Mo(N(CH3)2)4/HCHO thermal ALD process for Mo on Mo(110), doses: 10 Pa for 2 s then 100 Pa for 10 s, with 5 s purges; a mean-field microkinetic model on rev-vdW-DF2 (worse than guessing on published processes) (remark: this model missed its lab check; the model has no sink for the precursor's carbon, so any that stays limits growth; saturation is unsure, as dense layers rebuild the surface; no growth of Mo, with solid C favoured; that may be false, as this functional puts deposition too far uphill); net Mo deposition per ALD cycle at 100 °C 0.00 atoms/nm²; net Mo deposition per ALD cycle at 200 °C 0.00 atoms/nm²; net Mo deposition per ALD cycle at 300 °C 0.00 atoms/nm²; net Mo deposition per ALD cycle at 400 °C 0.00 atoms/nm²
MoI4/SiH2Cl2 thermal ALD of Mo3Si (MoI4 dosed first) on Si-terminated Mo3Si(110), doses: 10 Pa for 2 s then 100 Pa for 10 s, with 5 s purges; a mean-field microkinetic model on optB88-vdW//rev-vdW-DF2 (worse than guessing on published processes) (remark: this model missed its lab check; growth from the precursor alone may be false; some by-products' volatility is assumed; unlimited, CVD-like growth from an endless supply of gas, off the film's composition, with solid MoI2 favoured); net Mo deposition per ALD cycle at 400 °C 3200 atoms/nm²; net Si deposition per ALD cycle at 400 °C 6400 atoms/nm²